orthorhombic NdOBr (neodymium oxide bromide) in Cmme, no. 67
functional: r2SCAN meta-GGA
remark: doubtful
hole conductivity effective mass (directional harmonic mean): 6.067 m_e

orthorhombic FePtPdNi in Pmmm, no. 47, +3% biaxial strain in the (001) plane
functional: EAM (force field)
atomic volume: 13.1 Å³ per atom